Q: What does ωB97M-V/SMD//B3LYP-D4 give for the breaking of the Si-C bond by H2O attack on SiF3-CH3 (a molecular model of low-k organosilicate) in aqueous media (no further explicit waters, etchant at 1 mol/L, direct path with no adduct) (remark: this method missed its lab check)?
A: The Gibbs energy of the reactant complex relative to the separated reactants (25 °C) is 12.5 kJ/mol, the Gibbs energy of the transition state relative to the separated reactants (Si-O forms, Si-C breaks and H transfer, 25 °C) is 194.2 kJ/mol and the Gibbs energy of the product complex relative to the separated reactants (25 °C) is -59.8 kJ/mol.

Task: estimate the r²SCAN-D4/SMD//B3LYP-D4 result for HF-assisted hydrolysis of the Si-F bond of Si(SiH3)3-F (cluster model of halogen-etched Si) in water (3 further explicit waters, etchant at 1 mol/L, associative path) (remark: this method missed its lab check).
Answer: Gibbs energy of the reactant complex relative to the separated reactants (25 °C) 29.2 kJ/mol, Gibbs energy of the intermediate relative to the separated reactants (adduct, 25 °C) 56.0 kJ/mol, Gibbs energy of the second transition state relative to the separated reactants (Si-F breaks and H transfer, 25 °C) 66.6 kJ/mol and Gibbs energy of the product complex relative to the separated reactants (25 °C) 35.9 kJ/mol